| Formula | Space group | System | experiment | Method | Result |
|---|---|---|---|---|---|
| TiHg2Cd | P4/mmm | - | - | r²SCAN | lattice constant a 4.402 Å; lattice constant c 4.151 Å |
| Y$_{9}$Sn$_{3}$PTe$_{5}$ | C2, monoclinic | dopants on nearby sites | - | r²SCAN | lattice constant a 14.44 Å; lattice constant b 13.01 Å; lattice constant c 12.33 Å; shortest distance between the two P atoms 4.251 Å |
| Nb$_{3}$B$_{2}$ | P4/mbm, tetragonal | - | a = 6.185, c = 3.28 Å (tetragonal) | r²SCAN | lattice constant a 6.206 Å; lattice constant c 3.294 Å |
| In4Ga3Sb7 | Cm | Ge substituting for In (site 1 of 4), 1 in 12 | - | r²SCAN | lattice constant a 7.815 Å; lattice constant b 4.516 Å; lattice constant c 25.82 Å; mean distance from the doped site to its 4 nearest neighbours 2.698 Å; change in volume per atom -0.459 % |
| Cd$_{4}$Zn$_{3}$S$_{5}$Te$_{2}$ | R3m, rhombohedral | - | - | r²SCAN | lattice constant a 4.119 Å; lattice constant c 72.31 Å |
| ScGaAlN$_{3}$ | P3m1, trigonal | - | - | r²SCAN | lattice constant a 3.027 Å; lattice constant c 7.346 Å |
| CuCd$_{2}$GaS$_{4}$ | Cm, monoclinic | $\mathrm{Sn_{Ga}}$ defect, 1 in every 4 substituted | - | r²SCAN | lattice constant a 14.68 Å; lattice constant b 4.010 Å; lattice constant c 6.848 Å; mean distance from the doped site to its 4 nearest neighbours 2.594 Å; change in volume per atom 2.564 % |
| Ge$_{6}$Si$_{5}$C | Pm, monoclinic | $\mathrm{As_{Ge}}$ defect (site 2 of 6), 1 in every 12 substituted | - | r²SCAN | lattice constant a 6.617 Å; lattice constant b 3.846 Å; lattice constant c 9.278 Å; mean distance from the doped site to its 4 nearest neighbours 2.430 Å; change in volume per atom 0.092 % |
| Fe$_{2}$CoCuN | P4/mmm, tetragonal | - | - | GGA-PBEsol | lattice constant a 3.685 Å; lattice constant c 3.682 Å |
| ZnSiO$_{3}$ | Ibam, orthorhombic | $\mathrm{Sb_{Si}}$ defect, 1 in every 8 substituted | - | HSE | lattice constant a 9.349 Å; lattice constant b 10.72 Å; lattice constant c 5.646 Å; mean distance from the doped site to its 4 nearest neighbours 1.932 Å; change in volume per atom 0.980 % |
| Mg$_{6}$YTi | P4/mmm, tetragonal | $\mathrm{La_{Y}}$ defect, 1 in every 4 substituted | - | GGA-PBEsol | lattice constant a 6.465 Å; lattice constant c 4.360 Å; mean distance from the doped site to its 12 nearest neighbours 3.278 Å; change in volume per atom 1.295 % |
| Ge$_{2}$Sb$_{4}$SeTe$_{7}$ | Pm, monoclinic | - | - | r²SCAN+rVV10 | lattice constant a 7.289 Å; lattice constant b 4.221 Å; lattice constant c 14.14 Å |
| GaAlS$_{2}$Se | Cm, monoclinic | $\mathrm{Si_{Al}}$ defect, 1 in every 6 substituted | - | r²SCAN | lattice constant a 12.33 Å; lattice constant b 3.805 Å; lattice constant c 5.453 Å; mean distance from the doped site to its 4 nearest neighbours 2.312 Å; change in volume per atom 0.340 % |
| HfTi2SnS8 | C2/m | - | - | r²SCAN | lattice constant a 12.44 Å; lattice constant b 7.005 Å; lattice constant c 7.359 Å |
| Pd8In | - | (110) film, about 12 Å thick ({100} on the underlying cubic axes) | - | GGA-PBEsol | lattice constant a 3.907 Å; lattice constant b 11.76 Å; mean distance to the nearest neighbour 2.740 Å; height between the outermost atoms 9.771 Å |
| Ti$_{2}$PdCu$_{2}$ | P4/nmm, tetragonal | - | - | r²SCAN | lattice constant a 3.187 Å; lattice constant c 13.97 Å; density 7.711 g/cm³; mean distance to the nearest neighbour 2.607 Å; shortest distance between two atoms 2.552 Å |